Calculated properties

* amorphous HfO2 surface at a coverage of 6.7 F atoms per nm², surface Hf atom (bonded to 3 O and 3 F, and to S of the adsorbate; 2.7 Å below the adsorbate-free surface's top heavy atom) beside intact adsorbed H2S, adsorbed at an areal density of 0.84/nm²: PBEsol ΔSCF on r2SCAN+rVV10 geometries (remark: its lab check passed, but had no case like this; one small patch, and a learned potential made the glass; the surface is metastable, as it has a lower form; its calibration, in a metal, may not carry over; less sure for a transition metal in a compound) Hf 4f7/2 core-level binding energy (CLBE, from the surface's pre-adsorption vacuum level, aligned to one measured peak) 22.20 eV